Simulation summary

| Formula | Space group | Case | Theory | Remark | Result |
|---|---|---|---|---|---|
| tetragonal MgHgZn2Se4 | #115 | biaxial ε_∥ = -4.5%, (001) plane | TASK | - | calculated band gap E_g 1.94 eV |
| orthorhombic GeZr3C3Sn | #38 | - | r²SCAN | - | min. optical phonon freq. at Γ (imag. as negative) 50.82 cm-1 |
| tetragonal ZnHfN2 | #122 | - | PBEsol | doubtful: two programs disagree under PBEsol; without LO-TO splitting | highest Γ-point phonon frequency 742 cm-1 |
| rhombohedral Ga2Sc2AlN5 | #160 | at a pressure of 6 GPa | PBEsol | - | static dielectric constant ε_0 41.3 |
| TiAl2Si2 | P-3m1 | - | LAK | - | V/N 17.0 Å3/atom |
| HfPb | Cmcm | - | HSE06 | - | V/N 24.3 Å3/atom |
| trigonal Mg3Zn3S2Te4 | #156 | - | HISS | - | calculated band gap E_g 1.84 eV |
| trigonal SrMg2P2 | #164 | +1.6% [0001] uniaxial strain | GLLB-SC | - | calculated lowest direct bandgap 3.694 eV |